LiAlSiGeO₆ (P2), +1% biaxial strain in the (010) plane, other dimensions held by PET-OMat-S (machine-learned potential) → energy relative to the unstrained cell 2.206 meV/atom, mean in-plane stress, positive in tension 2.456 GPa
ZnAl₂O₄ spinel, +1.5% shear strain between [001] and [110] by DFT-r2SCAN → energy relative to the unstrained cell 0.998 meV/atom, shear stress 2.267 GPa